Formula; Symmetry; System; lab value; Theory; Remark; Result
AlInCu₂SeS₃; P1, No. 1; -; -; HSE06; -; cell volume per atom 21 Å³/atom
ordered Nb₂Te₀.₅Se₀.₅; Imma, No. 74; -; -; SCAN+rVV10; -; "electronic DOS in a window of about ±0.4 eV centered on the Fermi energy 0.572 states/eV per atom; enthalpy of mixing ΔH_mix from the P4/nmm end members Nb₂Se and Nb₂Te 1.943 meV atom⁻¹"
Zn₂Mg₃S₃Se₂; R3m, No. 160; under 2 GPa; -; PBEsol; -; cell volume per atom 22 Å³/atom
Nb₃Ta₂Zr; P4/mmm, No. 123; -; -; rev-vdW-DF2; -; calculated band-gap energy 0.0 eV
AuPtRhY; Pmmm, No. 47; -; -; r2SCAN; -; calculated band-gap energy 0.0 eV
Li2TaBiO6; R3; +1% biaxial strain in the (0001) plane; -; r2SCAN; -; "wavenumber of the lowest-lying optical phonon at the Brillouin zone centre (negative if imaginary) 160.8 cm-1; mean high-frequency relative permittivity 5.327; static refractive index n(0) averaged over directions 2.308; ne − no 0.069"
Ca₂ClFAt₂; P-4m2, No. 115; -; -; mBEEF; doubtful: it includes the strain energy of another functional's geometry; enthalpy of mixing ΔH_mix from the P4/nmm end members CaFAt and CaClAt 87.27 meV atom⁻¹
Ca₂Sr₆N₄Se; R3m, No. 160; -0.8% biaxial strain parallel to (0001); -; PET-MAD-S 1.6 (machine-learned potential); -; wavenumber of the lowest-lying optical phonon at the Brillouin zone centre (negative if imaginary) 62.90 cm-1
GaAl3P2Bi2; R3m; -0.75% biaxial strain in the (0001) plane; -; r2SCAN; -; cell volume per atom 26 Å³/atom
Sr₂CaBr₆; R-3m, No. 166; -; -; rVV10; -; "C13 12.12 GPa; C33 19.12 GPa; C44 7.08 GPa; νH 0.299"
ScPdSn; F-43m; on the lattice of ScNiSn; -; mBEEF; -; "electronic DOS in a window of about ±0.2 eV centered on the Fermi energy 0.821 states/eV per atom; average Fermi velocity 3.787 10⁵ m/s"
PdPbCl6; R-3m; -; -; PBEsol; doubtful; static dielectric constant 11
NbInF₆; Fm-3m, No. 225; -; -; r2SCAN; without LO-TO splitting; top zone-centre optical mode 667 cm-1
ZnCd₂MgSe₄; R3m, No. 160; -; -; MACE-MPA-0 (machine-learned potential); without LO-TO splitting; top zone-centre optical mode 293 cm-1
PdRu₇; Im-3m, No. 229; in the Fe₇Pd lattice; -; r2SCAN; -; wavenumber of the lowest-lying optical phonon at the Brillouin zone centre (negative if imaginary) -299.3 cm-1
In₂NSb; P3m1, No. 156; -; -; r2SCAN+SOC; -; cell volume per atom 23 Å³/atom
InAg₂; C2/c, No. 15; -; -; r2SCAN+rVV10; -; calculated band-gap energy 0.0 eV
La4Pt3O8; I4/mmm; on the lattice of La4Ni3O8; -; r2SCAN; -; calculated band-gap energy 0.0 eV
BiSn₂SbSe₅; R3m, No. 160; -; -; rVV10; -; bulk modulus 34 GPa
SnCdF₆; Fm-3m, No. 225; -; -; HSE06; -; calculated band-gap energy 5.9 eV
GaAlN2; R3m; +2% biaxial strain in the (10-10) plane; -; PET-OMat-S (machine-learned potential); -; "strain energy per atom 10.45 meV atom⁻¹; mean in-plane stress (negative in compression) 7.305 GPa"
VLiNaKSe₄; I-4, No. 82; -; -; DD-r2SCANH; -; calculated band-gap energy 2.4 eV
AgCuFr₂S₃O; Cm, No. 8; -; -; PBEsol; -; electron band mass 0.87 m0
SrCaIn4O8; F-43m; -; -; r2SCAN; -; static dielectric constant 9
ZnPdPt; I4mm, No. 107; -; -; PBEsol; -; enthalpy of formation -0.4 eV atom⁻¹
SrAu2GeS2Se2; C2; -; -; PET-OMat-S (machine-learned potential); -; cell volume per atom 27 Å³/atom
CoMn; Pm-3m, No. 221; +3.6% biaxial strain parallel to (110); -; MEAM (force field); -; wavenumber of the lowest-lying optical phonon at the Brillouin zone centre (negative if imaginary) 182.6 cm-1
GaRuSr₂; R3m, No. 160; under 4.5 GPa; -; PET-OMAD-S (machine-learned potential); without LO-TO splitting; top zone-centre optical mode 282 cm-1
GaFeMg; I4mm, No. 107; -; -; HISS; "not the ground state; doubtful: it relaxed to a cell whose proportions differ from the given one's by over 8%"; magnetization M 0.9 μB/atom
fluorite-type CoSi2; Fm-3m; -; plasma energy 5.8 eV (optical); r2SCAN; -; "electronic DOS in a window of about ±0.2 eV centered on the Fermi energy 0.325 states/eV per atom; average Fermi velocity 7.856 10⁵ m/s; orientationally averaged unscreened plasma frequency 6.552 eV; direction-averaged ρλ 9.338 10⁻¹⁶ Ω m²"
β-WB; Cmcm; +2.4% uniaxial strain along [010], other dimensions held; -; HISS; -; wavenumber of the lowest-lying optical phonon at the Brillouin zone centre (negative if imaginary) 146.6 cm-1
Pt₃Rb₂Se₄; Fmmm, No. 69; -; -; HSE06; -; calculated band-gap energy 2.0 eV